{"formula": "free-standing (011) slab of polar orthorhombic (Pca21) ZrO2 with 8 cation layers", "case": "polarization along c, NH substituted for O on both surfaces, 1 per surface per 38 Å² cell", "xc": "LDA on r²SCAN+rVV10 geometries", "remark": "not checked against measurements; includes the effect of the field from its faces' net charge; the bare film is only metastable; it may have no barrier to the lower form; only metastable", "reaction energy relative to the bare film per O replaced by NH, with NH3 consumed and H2O released (negative if favorable) [eV]": 0.991}
{"formula": "Ga_Si near the interface of an a-SiO2 layer on a-InGaZnO4 (model #2)", "case": "z = 1.6 Å into a-SiO2 (z = 0 at interface 1), bonding neighbors: 4 O", "xc": "HISS", "remark": "one site in one model; shallow levels aren't counted", "charge state stable throughout the band gap of amorphous InGaZnO4 [e]": -1}